DFT results

HSE06 hybrid DFT predicts that tetragonal intermetallic Ta2NbIr in #123 (remark: without LO-TO splitting) has a top optical phonon of 249 cm⁻¹.
r2SCAN meta-GGA predicts that tetragonal O3SZn4 in #121 (under 12 GPa) (remark: without LO-TO splitting) has a top optical phonon of 568 cm⁻¹.
HSE06 hybrid DFT gives cubic magnesium scandium oxide (MgSc3O) in #221 (strained +1.5% in shear between [110] and [001]) (remark: without LO-TO splitting) a top optical phonon of 407 cm⁻¹.
In the lab, unstrained BeO (bromellite, P63mc) shows a highest zone-centre phonon of 1097 cm⁻¹ (Raman). DFT (PBEsol) predicts that alpha-beryllium oxide ((10-10)-plane biaxial strain: +2%) (remark: without LO-TO splitting) has a top optical phonon of 852 cm⁻¹.
PET-OMAD-S (machine-learned potential) predicts that Cs2PdS2 in Immm (remark: without LO-TO splitting) has a top optical phonon of 313 cm⁻¹.
HSEsol predicts that rhombohedral intermetallic La2PtAl3 in #166 (under 0.5 GPa) (remark: without LO-TO splitting) has a top optical phonon of 320 cm⁻¹.
PET-OMat-S+D3(BJ) (machine-learned potential) predicts that tetragonal magnesium mercury telluride (MgHgTe2) in #115 ((001)-plane biaxial strain: -0.5%) (remark: without LO-TO splitting) has a top optical phonon of 255 cm⁻¹.
r2SCAN meta-GGA predicts that tetragonal intermetallic Mo2CuAl in #123 (lattice parameters set to Ti2CuAl values) (remark: without LO-TO splitting) has a top optical phonon of 353 cm⁻¹.